Calculated properties

r2SCAN ΔSCF run on 2H-MoS2 [P63/mmc], interstitial H, 2H polytype, at the measured lattice, charge +1, atom: Mo with 6 S at 2.37 to 2.42 Å, 3.4 Å from the defect (remark: such values missed their lab check, which had only other elements) finished: core-level Mo 3d binding-energy shift (relative to the perfect crystal) = 0.44 eV, initial-state part of the Mo 3d shift (relative to the perfect crystal) = 0.45 eV, final-state (screening) part of the Mo 3d shift (relative to the perfect crystal) = -0.01 eV